DFT results

When PdP2 (space group C2/c) is calculated with r²SCAN (remark: doubtful: it includes the strain energy of another functional's geometry), the ΔHf is -0.5 eV atom⁻¹. When YScAlN3 (space group P3m1) is calculated with PBE, the ΔHf is -1.5 eV atom⁻¹. When PtSnWS6 (space group P3m1) is calculated with rev-vdW-DF2, the ΔHf is -0.5 eV atom⁻¹. We ran PBE on CuGaSSe (space group Aem2) and found that its ΔHf is -0.5 eV atom⁻¹. When InGaSeTe (space group P42/mcm) is calculated with MACE-MPA-0 (machine-learned potential), the ΔHf is -0.4 eV atom⁻¹. We ran PBE on Sc4InN5 (space group R-3m) (remark: doubtful: it includes the strain energy of another functional's geometry) and found that its ΔHf is -1.5 eV atom⁻¹. When Au3In3N2Sb2 (space group P4mm) is calculated with PBEsol, the ΔHf is 0.5 eV atom⁻¹. When ordered Ti0.25Zr0.75O2 (space group Pmm2) is calculated with PBEsol (remark: doubtful: it includes the strain energy of another functional's geometry), the ΔHf is -3.4 eV atom⁻¹. We ran PBE on LuFeB3C (space group Pbam) and found that its ΔHf is -0.5 eV atom⁻¹. We ran PBEsol on ordered Ta0.5Nb0.5C (space group Pmm2) and found that its ΔHf is -0.2 eV atom⁻¹. We ran PBE on AgCu5Al2 (space group R-3m) and found that its ΔHf is -0.1 eV atom⁻¹. We ran LDA on Rb2Cs2PCl (space group R-3m) and found that its ΔHf is -0.8 eV atom⁻¹. We ran PET-OMAD-S (machine-learned potential) on Cd2BiCl (space group R-3m) and found that its ΔHf is -0.2 eV atom⁻¹. When NbTi3Si2Ge2 (space group Pmmm) is calculated with AM05 (remark: doubtful: it includes the strain energy of another functional's geometry), the ΔHf is -0.5 eV atom⁻¹. We ran r²SCAN on ordered In1.5Ga0.5O3 (space group R3) (remark: doubtful: it includes the strain energy of another functional's geometry) and found that its ΔHf is -1.9 eV atom⁻¹. We ran PBE on TiO (space group P-6m2) and found that its ΔHf is -2.5 eV atom⁻¹. When TiO (phase not stated) is measured, the formation enthalpy is -543 kJ/mol (298 K). When ScTaGa2 (space group Pmmm) is calculated with MACE-MPA-0 (machine-learned potential), the ΔHf is -0.4 eV atom⁻¹. When ordered Si0.5Sn0.5 (space group P63mc) is calculated with r²SCAN, the ΔHf is 0.2 eV atom⁻¹. When hexagonal BaVS3 is calculated with LDA (remark: doubtful: it includes the strain energy of another functional's geometry), the ΔHf is -1.7 eV atom⁻¹. We ran PBE on B2 TiZn and found that its ΔHf is -0.2 eV atom⁻¹. We ran LDA on Ge4S2SeTe (space group Pm) and found that its ΔHf is -0.2 eV atom⁻¹. We ran LDA on ordered Mg0.5Zn0.5O (space group R-3m) (remark: doubtful: it includes the strain energy of another functional's geometry) and found that its ΔHf is -2.3 eV atom⁻¹. When TaNbW2Si8 (space group Cmmm) (ordered Cmmm structure with 50% unlike-atom pairs) is calculated with PBEsol, the ΔHf is -0.5 eV atom⁻¹. We ran PBEsol on rock-salt ZrC (space group Fm-3m) and found that its ΔHf is -0.9 eV atom⁻¹. When it is measured, the formation enthalpy is -202.1 kJ/mol (cubic, NaCl-type). We ran RPBE on inverse trirutile Cr2WO6 (space group P42/mnm) (spins ferromagnetic) (remark: doubtful: it includes the strain energy of another functional's geometry) and found that its ΔHf is -1.9 eV atom⁻¹. When CuCrS2 (space group R-3m) is calculated with PBEsol, the ΔHf is -0.5 eV atom⁻¹. We ran r²SCAN on B2 VMn (remark: doubtful: it includes the strain energy of another functional's geometry) and found that its ΔHf is -0.2 eV atom⁻¹. When Ru7Si4 (space group P-6m2) is calculated with WC, the ΔHf is -0.2 eV atom⁻¹. We ran r²SCAN on ordered HfGe0.5Sn0.5 (space group R3m) and found that its ΔHf is 0.0 eV atom⁻¹. When In3Ga2NSb4 (space group R3m) is calculated with PBE, the ΔHf is 0.1 eV atom⁻¹. We ran PET-OMat-S (machine-learned potential) on ordered Sn0.1Si0.4Ge0.5 (space group Cm) and found that its ΔHf is 0.0 eV atom⁻¹. When Bi2SbSe3 (space group P3m1) is calculated with PBE+D3(BJ), the ΔHf is -0.3 eV atom⁻¹.